DFT results

Sn₈CoPb₂₇Te₃₆ [Pm] / r2SCAN+rVV10 / bulk modulus B: 40 GPa
RuSi₂₆C₂₇ [F-43m] / r²SCAN / bulk modulus B: 226 GPa
AlLa₃Ge₃ [Imm2] / r2SCAN+rVV10 / bulk modulus B: 71 GPa
MgAu2 [I4/mmm] / r²SCAN / bulk modulus B: 108 GPa
Pb₂GaSb [I-42d] / r2SCAN+rVV10 / bulk modulus B: 38 GPa
In₈Co [P-62m] / r²SCAN / bulk modulus B: 48 GPa
SnRb₄Cl₆ [R-3c] / r2SCAN+rVV10 / bulk modulus B: 18 GPa
LuZr2N3 [Immm] / r²SCAN / bulk modulus B: 239 GPa
Sc₄As₃Te [Cmmm] / GGA-PBEsol / bulk modulus B: 88 GPa
Pd₅Ti [Cmmm] / r²SCAN / bulk modulus B: 188 GPa
trigonal Bi₂Ge₂Te₅ / r2SCAN+rVV10 / bulk modulus B: 35 GPa
Zr₄Si₃Sb₅ [P-42m] / r²SCAN / bulk modulus B: 106 GPa
CuHf₅Sb₃ [P6₃/mcm] / r2SCAN+rVV10 / bulk modulus B: 137 GPa
W₃Nb₅ [P4/mmm] / r²SCAN / bulk modulus B: 219 GPa
Hf5B6 [Cmmm] / r²SCAN / bulk modulus B: 215 GPa
BiCu₂Y₅ [I4/mcm] / r²SCAN / bulk modulus B: 61 GPa
Zn₅Rh₆Mn [Cmmm] / r²SCAN / bulk modulus B: 192 GPa
ReGa31Sb24As8 [Cm] / r2SCAN+rVV10 / bulk modulus B: 60 GPa
GeSb₂Se₄ [R-3m] / r2SCAN+rVV10 / bulk modulus B: 40 GPa
Fe₂MgCu₃O₈ [R-3m] / r2SCAN+U / bulk modulus B: 189 GPa
MnNiP₂O₇ [C2] / r2SCAN+U / bulk modulus B: 137 GPa
CuRh₃Sc₄ [P4/mmm] / r²SCAN / bulk modulus B: 132 GPa
TiPd3Al [Cmcm] / r²SCAN / bulk modulus B: 175 GPa
GaCuMn [Imma] / r²SCAN / bulk modulus B: 112 GPa